Calculated properties

[r²SCAN+rVV10] KPb2Cl5 (space group P21/c) (remark: it relaxed far from the starting structure; the highest of several in any direction): longitudinal-optical (LO) phonon frequency at the Brillouin zone center = 231 cm-1
[r²SCAN+rVV10] calcium hydroxide (space group P3̄m1) (remark: the highest of several in any direction): longitudinal-optical (LO) phonon frequency at the Brillouin zone center = 3774 cm-1
[r²SCAN0] xenotime-type scandium phosphate (remark: the highest of several in any direction): longitudinal-optical (LO) phonon frequency at the Brillouin zone center = 1252 cm-1
[revPBE+D3] zircon-type LuVO4 (space group I41/amd) (remark: the highest of several in any direction): longitudinal-optical (LO) phonon frequency at the Brillouin zone center = 943 cm-1
[B3LYP] Ag2WO4 (space group Pnn2) (remark: the highest of several in any direction): longitudinal-optical (LO) phonon frequency at the Brillouin zone center = 904 cm-1
[r²SCAN0] monoclinic potassium hexafluoroyttrate (remark: the highest of several in any direction): longitudinal-optical (LO) phonon frequency at the Brillouin zone center = 480 cm-1
[HSE06+D3] kyawthuite (bismuth antimonate) (remark: the highest of several in any direction): longitudinal-optical (LO) phonon frequency at the Brillouin zone center = 787 cm-1
[B3LYP] chalcopyrite copper gallium sulfide (space group I4̄2d) (remark: the highest of several in any direction): longitudinal-optical (LO) phonon frequency at the Brillouin zone center = 378 cm-1
[r²SCAN+rVV10] barium hexaferrite (space group P6₃/mmc) (remark: the highest of several in any direction; with HSE06's ε∞): longitudinal-optical (LO) phonon frequency at the Brillouin zone center = 731 cm-1
[HSE06 hybrid DFT] scheelite-type calcium molybdate (remark: the highest of several in any direction): longitudinal-optical (LO) phonon frequency at the Brillouin zone center = 943 cm-1
[r²SCAN0] potassium lutetium tungstate (space group C2/c) (remark: the highest of several in any direction): longitudinal-optical (LO) phonon frequency at the Brillouin zone center = 989 cm-1
[PBE0] cubic BaZrO3 (space group Pm-3m) (remark: the highest of several): longitudinal-optical (LO) phonon frequency at the Brillouin zone center = 697 cm-1
[r²SCAN+D4] wurtzite beryllium oxide (space group P6₃mc) (remark: the highest of several in any direction): longitudinal-optical (LO) phonon frequency at the Brillouin zone center = 1119 cm-1 [measured: zone-centre LO phonon 1085 cm⁻¹ (wurtzite, single crystal, A1)]
[r2SCAN meta-GGA] scheelite strontium tungstate (space group I4₁/a) (remark: the highest of several in any direction): longitudinal-optical (LO) phonon frequency at the Brillouin zone center = 914 cm-1
[HSE06+D3] cesium silver bismuth bromide double perovskite (remark: the highest of several): longitudinal-optical (LO) phonon frequency at the Brillouin zone center = 187 cm-1
[PBE+D3] antimonselite (antimony selenide) (remark: the highest of several in any direction): longitudinal-optical (LO) phonon frequency at the Brillouin zone center = 215 cm-1
[r²SCAN+U] olivine lithium nickel phosphate (remark: the highest of several in any direction; with HSE06's ε∞): longitudinal-optical (LO) phonon frequency at the Brillouin zone center = 1179 cm-1
[r²SCAN+D4] cubic potassium cobalt fluoride (remark: the highest of several; with PBEsol+U's ε∞): longitudinal-optical (LO) phonon frequency at the Brillouin zone center = 523 cm-1
[r2SCAN meta-GGA] rutile SnO2 (space group P42/mnm) (remark: the highest of several in any direction): longitudinal-optical (LO) phonon frequency at the Brillouin zone center = 743 cm-1
[PBE+D3] rubidium iron molybdate (space group P3̄m1) (remark: D3 may have made this false; the highest of several in any direction): longitudinal-optical (LO) phonon frequency at the Brillouin zone center = 934 cm-1
[r²SCAN+rVV10] tetragonal spinel manganese(II,III) oxide (remark: the highest of several in any direction; with HSE06's ε∞): longitudinal-optical (LO) phonon frequency at the Brillouin zone center = 711 cm-1
[PBE+D3] t-sodium thioantimonate (remark: the highest of several in any direction): longitudinal-optical (LO) phonon frequency at the Brillouin zone center = 389 cm-1
[r²SCAN+U] monoclinic bismuth manganite (space group C2/c) (remark: the highest of several in any direction; with PBEsol+U's ε∞): longitudinal-optical (LO) phonon frequency at the Brillouin zone center = 607 cm-1
[PBE0] Cr2O3 (space group R-3c) (remark: the highest of several in any direction): longitudinal-optical (LO) phonon frequency at the Brillouin zone center = 756 cm-1
[r²SCAN+D3] roquesite (copper indium sulfide) (remark: the highest of several in any direction): longitudinal-optical (LO) phonon frequency at the Brillouin zone center = 345 cm-1
[HSEsol] tantalum(V) nitride (space group Cmcm) (remark: the highest of several in any direction): longitudinal-optical (LO) phonon frequency at the Brillouin zone center = 990 cm-1
[DFT (PBEsol)] silicon pyrophosphate (space group Pa3̄) (remark: the highest of several): longitudinal-optical (LO) phonon frequency at the Brillouin zone center = 1315 cm-1
[RPBE] orthorhombic strontium bismuth niobate (remark: the highest of several in any direction): longitudinal-optical (LO) phonon frequency at the Brillouin zone center = 827 cm-1
[RPBE] Cs2SnI6 (space group Fm-3m) (remark: the highest of several): longitudinal-optical (LO) phonon frequency at the Brillouin zone center = 156 cm-1
[PBE+D3] anatase TiO2 (space group I41/amd) (remark: the highest of several in any direction): longitudinal-optical (LO) phonon frequency at the Brillouin zone center = 837 cm-1
[BLYP] ZnAl2O4 spinel (space group Fd-3m) (remark: the highest of several): longitudinal-optical (LO) phonon frequency at the Brillouin zone center = 778 cm-1
[DFT (PBE)] NaCl-type thulium monotelluride, 4f electrons in the valence (remark: the same as its TO mode, since it is a metal in this method): longitudinal-optical (LO) phonon frequency at the Brillouin zone center = 119 cm-1 [measured: zone-centre LO phonon 146 cm⁻¹ (IR reflectivity)]